First-principles data

elemental silicon (Si) (Fd-3m), Fe_i at the Lomer dislocation, Burgers vector 1/2⟨110⟩, line along ⟨110⟩, glide plane (001), core structure: 5/7 ring, one defect per 15.4 Å of line by HSE06 on r2SCAN geometries (remark: the same calculation in r2SCAN missed its lab check; the crystal between the cell's cores is strongly sheared) => segregation energy to the dislocation for charge state +1, sign chosen so that positive means attraction 0.20 eV, segregation energy to the dislocation for charge state 0, sign chosen so that positive means attraction 0.16 eV